| Crystal | Symmetry | Case | Method | Result |
|---|---|---|---|---|
| B3N2As | P3m1 | at the lattice parameters of B3N2P | GGA-PBEsol | average nearest-neighbour interatomic distance 1.596 Å; average distance from the As site to its 4 nearest neighbors 1.915 Å |
| Pt3Rb2S4 | Fmmm | at the lattice parameters of Rb2Ni3S4 | r²SCAN | average nearest-neighbour interatomic distance 2.561 Å; average distance from the Pt site to its 4 nearest neighbors 2.339 Å |
| AgC12 | - | nanosheet | GGA-PBEsol | average nearest-neighbour interatomic distance 1.563 Å; distance between the outermost atomic planes 5.978 Å; unit-cell parameter a 4.256 Å; average distance from the Ag site to its 30 nearest neighbors 3.823 Å |
| PdTe2 | - | nanosheet, biaxial strain ε∥ = +1% | r²SCAN | average nearest-neighbour interatomic distance 2.617 Å; distance between the outermost atomic planes 1.637 Å; minimum first-shell distance around Te 2.617 Å; longest Te bond length in the first coordination shell 2.789 Å |
| Pb2CuWO6 | I4/m | +3% uniaxial strain along [001], other dimensions held | GGA-PBEsol | average nearest-neighbour interatomic distance 2.085 Å; minimum first-shell distance around Cu 1.946 Å; longest Cu bond length in the first coordination shell 1.946 Å |
| alpha-GeSe | Pnma | -3% biaxial strain in the (100) plane, other dimensions held | rev-vdW-DF2 | average nearest-neighbour interatomic distance 2.583 Å; minimum first-shell distance around Ge 2.583 Å; longest Ge bond length in the first coordination shell 2.591 Å |
| PbSi4C5 | R3m | on the lattice of GeSi4C5 | GGA-PBE | average nearest-neighbour interatomic distance 1.854 Å; average distance from the Pb site to its 4 nearest neighbors 2.112 Å |
| Ga2NP | Cm | +1.5% strain along [001], no Poisson relaxation | GGA-PBEsol | average nearest-neighbour interatomic distance 2.081 Å; minimum first-shell distance around P 2.259 Å; longest P bond length in the first coordination shell 2.375 Å |
| TiZrBa2O6 | P4/mmm | -1.5% (110) biaxial strain, out-of-plane dimension fixed | GGA-PBE | average nearest-neighbour interatomic distance 2.176 Å; minimum first-shell distance around Ti 1.960 Å; longest Ti bond length in the first coordination shell 2.044 Å |
| SnTiSr2O6 | P4/m | at the lattice parameters of Sr2HfSnO6 | GGA-PBEsol | average nearest-neighbour interatomic distance 2.148 Å; average distance from the Ti site to its 6 nearest neighbors 2.007 Å |
| AlNi6Ge | P4/mmm | shear strain of +2.4% between the [001] and [110] directions | GGA-PBE | average nearest-neighbour interatomic distance 2.504 Å; minimum first-shell distance around Ge 2.503 Å; longest Ge bond length in the first coordination shell 2.551 Å |
| Cd2PCl | P3m1 | on the lattice of Hg2PCl | r²SCAN | average nearest-neighbour interatomic distance 2.547 Å; average distance from the Cd site to its first coordination shell 2.492 Å |